Ru7RhNi2 (space group P3m1) by TM -> mean density of states in a window of roughly ±0.2 eV centred on EF 0.997 states/eV per atom
MnFe2Al (space group P4/mmm) by PBEsol -> mean density of states in a window of roughly ±0.2 eV centred on EF 0.858 states/eV per atom, Fermi velocity averaged over the Fermi surface 2.823 10⁵ m/s, spin polarization ratio near the Fermi energy 10.52 %, C11 198.1 GPa, C12 200.0 GPa, C13 155.0 GPa
K₂CrSe₂ (space group Ibam) by r2SCAN (remark: not the ground state) -> mean density of states in a window of roughly ±0.2 eV centred on EF 0.374 states/eV per atom, spin polarization ratio near the Fermi energy 100 %, maximum site-projected spin moment 3.655 μB
YFeGa (space group P4/nmm), +2% biaxial strain in the (110) plane, other dimensions held by r2SCAN -> mean density of states in a window of roughly ±0.2 eV centred on EF 0.572 states/eV per atom, strain energy per atom 8.456 meV/atom, average in-plane normal stress (+ tensile, − compressive) 3.640 GPa
CaYB₂S₆ (space group R-3) by r2SCAN (remark: doubtful: the average over energy may be far from the value at the Fermi level itself, and can even change the other way) -> mean density of states in a window of roughly ±0.2 eV centred on EF 0.703 states/eV per atom
PtCu₃Al (space group Imm2) by PBEsol+SOC -> mean density of states in a window of roughly ±0.2 eV centred on EF 0.312 states/eV per atom
AuSn (space group Cmmm) by LDA -> mean density of states in a window of roughly ±0.2 eV centred on EF 0.438 states/eV per atom, Fermi velocity averaged over the Fermi surface 11.74 10⁵ m/s
Co3AgNi4 (space group P4/mmm), on the lattice of Co3CuNi4 by r2SCAN -> mean density of states in a window of roughly ±0.2 eV centred on EF 0.765 states/eV per atom, spin polarization ratio near the Fermi energy -63.93 %, maximum site-projected spin moment 1.895 μB
L12 TaCo₃, -3% uniaxial strain along [111] by PBEsol -> mean density of states in a window of roughly ±0.2 eV centred on EF 0.978 states/eV per atom, Fermi velocity averaged over the Fermi surface 2.568 10⁵ m/s, strain energy per atom 15.77 meV/atom, stress along the uniaxial loading direction (positive for tension) -14.65 GPa
η-AuSn₄ (space group Ccce), +1% uniaxial strain along [010] by LDA -> mean density of states in a window of roughly ±0.2 eV centred on EF 0.429 states/eV per atom
AuCu₂Al (space group F-43m) by LDA -> mean density of states in a window of roughly ±0.2 eV centred on EF 0.261 states/eV per atom, Fermi velocity averaged over the Fermi surface 12.34 10⁵ m/s
FeNi₅As (space group P4/mmm), at 7.5 GPa by LAK -> mean density of states in a window of roughly ±0.2 eV centred on EF 0.463 states/eV per atom, spin polarization ratio near the Fermi energy -34.45 %, maximum site-projected spin moment 3.383 μB
Zr₃Au₂In (space group P4/mmm), +2% uniaxial strain along [001], other dimensions held by PBEsol -> mean density of states in a window of roughly ±0.2 eV centred on EF 0.874 states/eV per atom, stress along the uniaxial loading direction (positive for tension) 3.492 GPa
NaRhCl₆ (space group R-3) by PBEsol (remark: doubtful: the cells may be in different spin or electronic states, so their differences needn't come from the stated change) -> mean density of states in a window of roughly ±0.2 eV centred on EF 0.886 states/eV per atom
CuCo₃Ni₂ (space group Amm2) by r2SCAN -> mean density of states in a window of roughly ±0.2 eV centred on EF 0.915 states/eV per atom, spin polarization ratio near the Fermi energy -69.62 %, maximum site-projected spin moment 1.981 μB
Rh3Ru5 (space group P2/m), at 2 GPa by r2SCAN -> mean density of states in a window of roughly ±0.2 eV centred on EF 0.946 states/eV per atom
Cu₂PbSe₂Te (space group Imm2) by r²SCAN+rVV10 -> mean density of states in a window of roughly ±0.2 eV centred on EF 0.563 states/eV per atom
Cr₃Sn (space group Pm-3n) by r2SCAN -> mean density of states in a window of roughly ±0.2 eV centred on EF 0.934 states/eV per atom
Pd₂BiTe (space group P-6m2) by r2SCAN -> mean density of states in a window of roughly ±0.2 eV centred on EF 0.479 states/eV per atom, Fermi velocity averaged over the Fermi surface 6.232 10⁵ m/s
TaPt₆Sn (space group P4/mmm) by SCAN+rVV10 -> mean density of states in a window of roughly ±0.2 eV centred on EF 0.478 states/eV per atom
Sr₂Zn₄GeSi₃ (space group P-4m2) by PBEsol -> mean density of states in a window of roughly ±0.2 eV centred on EF 0.188 states/eV per atom
Ba3Mg3In2Ga (space group P-62m) by PBEsol -> mean density of states in a window of roughly ±0.2 eV centred on EF 0.850 states/eV per atom
Ga₅NAs₃Sb (space group Cm), on the lattice of In5NAs3Sb by PBEsol (remark: doubtful: a control may not isolate what it is meant to, or may not be quite as described) -> mean density of states in a window of roughly ±0.2 eV centred on EF 0.172 states/eV per atom
FeRu₂Rh (space group I-4m2) by r2SCAN (remark: not the ground state) -> mean density of states in a window of roughly ±0.2 eV centred on EF 1.018 states/eV per atom, Fermi velocity averaged over the Fermi surface 3.739 10⁵ m/s, spin polarization ratio near the Fermi energy 12.00 %, maximum site-projected spin moment 3.042 μB, element-resolved orbital moment for the most magnetic element 0.056 μB
HgAg₄ (space group Immm) by r²SCAN+rVV10 -> mean density of states in a window of roughly ±0.2 eV centred on EF 0.277 states/eV per atom
Y₂Ag₅Si₂ (space group P4/mmm) by PBEsol -> mean density of states in a window of roughly ±0.2 eV centred on EF 0.504 states/eV per atom
Fe₅Al (space group C2/m), no spin by TASK -> mean density of states in a window of roughly ±0.2 eV centred on EF 1.513 states/eV per atom
Ba₂RuFeO₆ (space group Fm-3m) by PBEsol -> mean density of states in a window of roughly ±0.2 eV centred on EF 0.840 states/eV per atom, spin polarization ratio near the Fermi energy 29.65 %, maximum site-projected spin moment 3.730 μB
CuSiS2Se (space group C2/m), +1.2% biaxial strain in the (001) plane by rev-vdW-DF2 -> mean density of states in a window of roughly ±0.2 eV centred on EF 0.599 states/eV per atom, strain energy per atom 1.459 meV/atom, average in-plane normal stress (+ tensile, − compressive) 0.956 GPa
CoNiAuAgSn4 (space group Cm) by HISS -> mean density of states in a window of roughly ±0.2 eV centred on EF 0.339 states/eV per atom
HfTaSnS₆ (space group Cm), on the lattice of HfVSnS6 by r²SCAN+D3(BJ) -> mean density of states in a window of roughly ±0.2 eV centred on EF 0.223 states/eV per atom
Pt₅Sn₂ (space group P4/mmm) by mBEEF -> mean density of states in a window of roughly ±0.2 eV centred on EF 0.187 states/eV per atom